Simulation summary

According to r2SCAN on HSE06 geometries, a substitutional tin impurity paired with a substitutional beryllium impurity in cubic C (space group Fd-3m) (charge -1, spin 1/2, about C3v symmetry, nucleus: Sn with 6 C at 1.93 to 2.46 Å and 1 Be at 1.96 Å, part of the defect, 1.96 Å from the atom with the most spin) has a Voronoi atomic spin population ρ of 0.194 electrons.

At the LDA level, perovskite BaZrO3 with 1 La for Ba and 1 K for Ba in 8 formula units (lowest arrangement found, stress-free, space group P-4m2, pseudocubic axes a ≤ b ≤ c) (remark: the same calculation in r2SCAN+rVV10 missed its lab check) shows a frequency of the a-polarised soft phonon of 121 cm-1, a b-axis soft-mode frequency of 121 cm-1, a frequency of the c-polarised soft phonon of 65 cm-1, a soft-mode fraction of the ionic dielectric tensor component ε_ion,aa of 0.23, a soft-mode fraction of the ionic dielectric constant along b of 0.23 and a c-axis soft-mode contribution normalized to the c-axis ionic dielectric constant of 0.13.

According to rev-vdW-DF2//r2SCAN+rVV10, the reaction La(SMe2)* + 3 Cl* → La vacancy + LaCl3(SMe2)(g) at a top La atom (originally bonded to 8 Cl) on LaCl3(10-10) surface (1.96 nm² surface cell) (remark: not checked against measurements) has a ΔE_des of the etch product of 4.40 eV.

According to LAK on r2SCAN geometries, an O atom (bonded to 3 Ga and 1 Zn; to 3 Ga without the defect; 3.45 Å from the defect) at interstitial H (charge +1; as a hydroxyl; nearest metals Ga at 2.5 Å, Ga at 2.6 Å, Ga at 2.6 Å, Ga at 2.7 Å and Ga at 3.3 Å) in amorphous gallium zinc oxide with an atomic Ga:Zn ratio of 5:1 (remark: such values missed their lab check; a learned potential made the glass; includes a lasting rearrangement of the glass) has an electric quadrupole coupling constant C_Q of the O-17 nucleus of 3.88 MHz.

At the r2SCAN molecular dynamics level, the recoil ejection of HfF from the surface of reconstructed F-terminated amorphous HfO2 (outward normal recoil of the entire HfF group, E = 17.19 eV (2 Hf-O + 3 Hf-F bonds to the substrate, Hf depth 1.90 Å from the topmost atom), 1.19 nm² lateral cell, 0 K, 1 trajectory, ejected fragment = kicked atoms + ligands carried along − any that split off) (remark: a learned potential made the glass) shows a normal kinetic energy of the departing fragment at 168.64 fs of 1.80 eV and a normal kinetic energy of the departing fragment at 215.41 fs of 1.07 eV.

At the ωB97X-D3(BJ) level, gaseous WO2(NH2)2 shows a permanent electric dipole moment (μ) of 4.40 D.

At the HSE06 level, an O atom (bonded to 3 Al at 1.74 to 1.96 Å; 2.8 Å from the defect's centre; 2.2 Å into the amorphous Al2O3 from the interface) at an O vacancy with added S (charge 0; 0.1 Å into the amorphous Al2O3 from the interface) in a stack of amorphous InGaZn4O7 with an amorphous Al2O3 overlayer (remark: one small model of the interface; includes a wider rearrangement of the stack) shows a net charge on O from ground-state IAO population analysis of -0.91 e.

According to r2SCAN + Landauer transport, magnesium substituted for nickel at the (011) twin boundary in MnP-structured NiSi (solute coverage of 1.51 nm⁻²) (remark: this method missed its lab check on pure metals' clean boundaries; may not be converged) has a ΔγGB (specific resistance change from the clean GB) of -0.090 fΩ m², an area-specific resistance of 1.75 fΩ m², an average probability of electron reflection of 49.6 % and a Landauer conductance per unit area of 0.2839 ×10¹⁵ S/m².

According to LDA, an antiparallel bilayer of GaSe-type AlTe in AbbA AccA stacking (site letters run upward through the stack, cations lowercase and anions uppercase) (remark: not checked against measurements) has a ΔE w.r.t. AbbA BaaB stacking of 69.91 meV per unit cell and a distance from the top atomic plane of the lower layer to the bottom atomic plane of the upper layer of 4.170 angstrom.

At the HSE06 on r2SCAN geometries level, an O atom (bonded to 1 In, 1 Ga and 2 Zn; 3.13 Å from the defect) at an O vacancy holding two H (charge +2; as one H on metal and a hydroxyl; the missing O was bonded to 1 In and 2 Ga; nearest metals Ga at 1.8 Å, In at 2.2 Å, Ga at 2.5 Å, Ga at 3.4 Å and Ga at 3.8 Å) in amorphous multicomponent oxide with In, Ga and Zn cations in a mole ratio of 2:3:1 (remark: such values missed their lab check; a learned potential made the glass; the sign means little, as η is near 1) shows an electric quadrupole coupling constant C_Q of the O-17 nucleus of 2.20 MHz.

At the r2SCAN+rVV10 level, a freestanding (001)-oriented Hf0.5Zr0.5O2 thin film 6 cation layers thick, cut from the ferroelectric orthorhombic Pca2_1 phase (polar axis c, Hf and Zr in alternating planes, 1×2 cell, with 2 OH⁻ on the positive face and 2 H⁺ on the negative face, doped with 2 Lu for Hf and 1 O vacancy per 53 Å² cell, dopants in the outermost cation layer at the negative face) (remark: not checked against measurements; sensitive to the arrangement of H; the k-mesh can miss a band edge; 4f levels left out) shows an ionization energy I at the face with positive polarization charge of 6.66 eV, an ionization potential of the negatively polarized surface of 5.64 eV, an E_vac − E_CBM at the positive polar face of 2.72 eV, an EA (negative polar face) of 1.71 eV and a theoretical band gap (counting any surface states) of 3.94 eV.

At the optB86b-vdW on r2SCAN geometries level, copper on the tantalum site in hexagonal TaN (space group P-62m) (lowest-energy inequivalent site) (remark: not checked against measurements; may not be converged with the cell's size) shows a solution energy of Cu relative to bulk Cu and bulk Ta of 3.37 eV.

According to HSE06 (relaxed in HSE06), O interstitial in amorphous In-Ga-O (In:Ga = 1:1) (at a site where it sits at charge 0 as a peroxide ion, one O bonded to In at 2.26, 2.31 and 2.41 Å, the other O to In at 2.16 and 2.30 Å, EF at the CBM, referenced to ½O2) (remark: a learned potential made the glass; not checked against measurements, and a related check on crystals missed; one site in one model) has a defect formation energy, q = 0 of 1.05 eV and a defect formation energy, q = -2 of -1.20 eV.

According to r2SCAN-D4 on a saddle from the learned potential OrbMol-v2, the gas-phase reaction of Ir(CH2CHCH2)(CO)3 with SiH4 giving the oxidative-addition product IrH(CH2CHCH2)(SiH3)(CO)3 (remark: not checked against measurements; DFT didn't confirm this saddle) has an electronic energy of the singlet transition state relative to the separated reactants of 40.7 kJ mol⁻¹.

According to HISS + one-dimensional multiphonon theory with HSE06 coupling, the oxygen interstitial paired with the oxygen interstitial in β-Si3N4 (total magnetization (μB): 0 for q = 0, 1 for q = -1, metastable minimum for q = -1) (remark: a lower electronic state was found; depends on where the coupling is taken; such values missed their lab check badly, and real capture can be far faster) has a direct multiphonon-emission cross section for valence-band hole capture at 300 K, q = -1 of 3e-15 cm².

At the transition-state theory on HSE06-D3(BJ)//r2SCAN+rVV10 with a ωB97M-V cluster correction level, the reaction O-BH2* + H2O → O-BH(OH)* + H2 (co-reactant's ligand exchange; following O-H* + BH3 → O-BH2* + H2; the grafted B is bonded to one O of the surface) on low-cristobalite SiO2(101) carrying 4.9 single (Q³) SiOH groups per 100 Å² (1.63 nm² supercell) (remark: r2SCAN+rVV10 missed its lab check on barriers) shows a lg(r/s⁻¹) per vacant site for reaction from the gas phase at 100 °C and 1 Torr of -1.2, a lg(r/s⁻¹) per vacant site for reaction from the gas phase at 200 °C and 1 Torr of -1.0, a lg(r/s⁻¹) per vacant site for reaction from the gas phase at 300 °C and 1 Torr of -0.8, a lg(r/s⁻¹) per vacant site for reaction from the gas phase at 400 °C and 1 Torr of -0.7, a decadic logarithm of the unimolecular rate constant (s⁻¹) for reaction of the adsorbed complex at 100 °C of 0.4 and a decadic logarithm of the unimolecular rate constant (s⁻¹) for reaction of the adsorbed complex at 200 °C of 2.8.

According to PBEsol on r2SCAN geometries, Be-for-Ru substitution in amorphous Ru80P20 (site-averaged) (remark: not checked against measurements; a learned potential made the glass; sites were chosen for an easy hop of the host's atom) has an impurity–vacancy binding energy with a neighboring V_Ru (positive values mean attraction) of 0.02 eV.

At the HISS level, an As dangling bond (backed by one As, one Ga and one In) near the interface of Al2O3 on As-terminated In0.5Ga0.5As(001) (1.4 Å into the In0.5Ga0.5As from interface 2, the lower As-terminated (001) face of In0.5Ga0.5As against Al2O3, total charge 0, reaction: As-H + H′2 → As-H′ + HH′) (remark: one path at one site in one model; an end point may not be fully relaxed; not checked against measurements) shows a product-state energy referenced to the isolated neutral passivated defect and gaseous H2 of 0.16 eV.

At the r2SCAN + one-dimensional multiphonon theory with HSE06 coupling level, zirconium on the aluminum site in alpha-Al2O3 (space group R-3c) (total magnetic moment 0 μB for q = +1 and 1 μB for q = 0) (remark: other routes probably dominate; depends on where the coupling is taken; such values missed their lab check badly, and real capture can be far faster) shows a direct MPE electron capture cross section at 300 K (initial charge +1) of 4.6e-15 cm².

At the B3LYP-D4/C-PCM level, the aqueous ScCl2(H2O)-NHSc(OH)2(H2O) + HF reaction (Sc–N cleavage, ScN cluster model) (extra explicit waters: 3, etchant: 1 M, path: new group binds to the metal first) (remark: this method missed its lab check; the metal has fewer neighbors than in many solids, so may react far more easily than its film; the metal may hold too few waters; ωB97M-V's barriers on metals are below measured ones; forms with a further bridge, which can be much lower, were left out) shows a Gibbs free energy increase at 25 °C between the two points that define the ωB97M-V barrier of 66.8 kJ mol⁻¹.

According to HSE06, a Si atom (bonded to 3 Si at 2.32 to 2.36 Å and 1 Ge at 2.39 Å; 3.9 Å from the defect's centre; 6.3 Å into the Si0.75Ge0.25 from the interface) at a Ge vacancy (charge -1; spin moment 1 μB; 6.3 Å into the Si0.75Ge0.25 from the interface) in a stack of SiO2/strained-Si0.75Ge0.25(001) (in-plane lattice constant of Si) (remark: one small model of the interface; the alloy is an ordered stand-in) has a net charge on Si from ground-state IAO population analysis of 0.00 e.

At the LDA level, layered hexagonal (held flat) AlN with Mg on 8.33% of the cation sites and Si on 8.33% of the cation sites (clamped to the wurtzite phase's (0001) plane at 0% biaxial strain, one quasi-random Al40Mg4Si4N48 cell) (remark: not checked against measurements) shows a lattice constant a of 3.094 angstrom and a cell parameter c of 4.355 angstrom.

At the r2SCAN molecular dynamics level, a primary knock-on silicon atom in cubic ordered Si0.5Ge0.5 (space group F-43m) (PKA coordinated by 4 Ge, 144-atom supercell, 0 K, recoil direction [-1 0.15 0.55], 46° from the direction to a bonded neighbor, impact parameter 1.1 Å with the Ge atom 4.5 Å ahead, single trajectory, PKA energy 29.7 eV) shows a PKA kinetic energy at t = 37.41 fs of 6.24 eV, a PKA kinetic energy at t = 56.52 fs of 2.17 eV, a PKA kinetic energy at t = 82.46 fs of 0.44 eV, a PKA kinetic energy at t = 125.42 fs of 0.24 eV, a PKA kinetic energy at t = 185.04 fs of 0.59 eV and a PKA kinetic energy at t = 279.22 fs of 0.36 eV.

According to r2SCAN+rVV10, a free-standing (001) film of 6 cation layers cut from polar orthorhombic (Pca21) Hf0.5Zr0.5O2 (polar axis c, Hf and Zr in alternate planes, 1×2 cell, with 2 × (OH⁻ added on the positive face and H⁺ added on the negative face), doped with 1 Ca for Hf and 1 O vacancy per 53 Å² cell, dopants in the outermost cation layer at the polarization's negative face) (remark: not checked against measurements) has an E_sol per Ca (rocksalt CaO → monoclinic HfO2) of -0.969 eV per Ca.

At the PBEsol level, P grain-boundary diffusion in the (20-21)[1-210] symmetric tilt GB of HCP Ru (remark: the same calculation in r2SCAN missed its lab check) shows a segregation energy, E_seg, with respect to the most stable bulk site in Ru (negative for attraction) of -1.32 eV.

At the PBEsol level, substitutional W on the Al site at the Al3Sc(111)/Ti(0001) coincidence interface (one impurity atom per 0.87 nm², near-coincidence match of 1:4 surface cells, in-plane rotation 0°, misfit accommodated by straining the titanium -1.6% and -1.6%) (remark: the same calculation in r2SCAN missed its lab check; an idealized interface, with no sites tried inside the Ti; the conductor would break within itself first) shows a solute-induced change in the work of separation per solute atom in the Rice-Wang model, solute on the Al3Sc side after fracture (negative = embrittling) of 0.15 eV.

At the PBEsol on HSE06 geometries level, the sodium interstitial paired with a substitutional platinum impurity in Si (charge 0, spin 1/2, about C1 symmetry, nucleus: Si with 4 Si at 2.35 to 2.36 Å, 5.93 Å from the atom with the most spin) (remark: the ground state is unsure; the isotropic part lacks core polarization) shows a ²⁹Si isotropic hf coupling (Axx + Ayy + Azz)/3 of -24.4 MHz and an A_dip(²⁹Si) (A∥ = A_iso + 2A_dip) of -3.32 MHz.

At the harmonic transition-state theory on RPBE//rev-vdW-DF2 level, the reaction TiF4* → TiF3* + F* on Al-terminated γ-TiAl(110) precovered with 3.7 CH3CH(CH2)CH3 per nm² (1.37 nm² cell) (remark: the surface itself rearranges; may include a further rebuilding of the surface; any barrier to entering the layer is left out; may be too fast, as any rise to the separated fragments isn't counted) shows a log10 of the reactive sticking probability at 300 °C, assuming no blocking by the layer of -13.3.

At the PBEsol + Landauer transport level, ruthenium replacing aluminum at a Σ9 (221)/[1-10] symmetrical tilt grain boundary in NiAl with the CsCl structure (solute coverage of 4.06 nm⁻²) (remark: the same calculation in r2SCAN missed its lab check on pure metals' clean boundaries; a lower structure may exist; may not be converged) shows a ΔγGB (specific resistance change from the clean GB) of 0.37 fΩ m², an area-specific resistance of 1.43 fΩ m², an average probability of electron reflection of 60.3 % and a Landauer conductance per unit area of 0.4217 ×10¹⁵ S/m².

At the LAK ΔSCF on r2SCAN geometries level, an O atom (neighbours In at 2.07 Å (which has 5 O), In at 2.12 Å (6 O), In at 2.13 Å (6 O); 2.69 Å from the defect) at interstitial H (charge -1; as H on metal; nearest metals In at 1.8 Å, Ga at 2.3 Å, In at 2.9 Å, In at 2.9 Å and In at 3.7 Å) in amorphous multicomponent oxide with In, Ga and Zn cations in a mole ratio of 10:1:1 (remark: not checked against measurements; a learned potential made the glass; usually not the lowest form at this charge; without the cell's charged background, about 0.2 eV higher per unit of positive charge) shows an O 1s core-level shift (CLS) from the mean O binding energy in the pristine film of -0.41 eV.

At the r2SCAN+rVV10 level, a substrate-free (100) slab of 6 cation planes cut from body-centered tetragonal ZnO (space group P42/mnm) (2 H2O adsorbed per side per 36 Å², (2×1) surface unit cell, indices of the 5.5 × 5.5 × 3.3 Å bulk cell) (remark: the same calculation in HSE06 missed its lab check; sensitive to the arrangement of H; the k-mesh can miss a band edge) shows an IP (bulk VBM, average of both sides) of 5.65 eV.

According to PBEsol on r2SCAN geometries, an additional zirconium atom in the amorphous Si3N4 matrix (total charge +2, EF halfway between the band edges, sample mean over cells with the metal at each cell's lowest-energy site) (remark: not checked against measurements; a learned potential made the glass; the guest binds to a flaw of the glass in some cells) has a solution energy with bulk zirconium as the reference state of 0.13 eV and an E_sol (ref. free Zr atom) of -6.66 eV.